Within HSE06 on r²SCAN geometries, an O atom (bonded to 3 Ga; 3.25 Å from the defect) at an O vacancy (charge +2; the missing O was bonded to 3 Ga; nearest metals Ga at 1.8 Å, Ga at 1.9 Å, Ga at 3.3 Å, Ga at 3.5 Å and Ga at 3.6 Å) in a-In-Ga-O (cation ratio In:Ga = 1:5) (remark: such values missed their lab check; a learned potential made the glass; includes a lasting rearrangement of the glass) is found to have a C_Q(¹⁷O) of 7.57 MHz. An O atom (bonded to 3 Ga; 3.39 Å from the defect) at interstitial H (charge +1; as a hydroxyl; nearest metals Ga at 2.3 Å, Ga at 2.4 Å, Ga at 2.5 Å, Ga at 2.6 Å and Ga at 3.4 Å) in amorphous Ga-Zn oxide (Ga:Zn = 5:1) was studied in LAK on r²SCAN geometries (remark: such values missed their lab check; a learned potential made the glass; includes a lasting rearrangement of the glass), where its C_Q(¹⁷O) equals 5.40 MHz.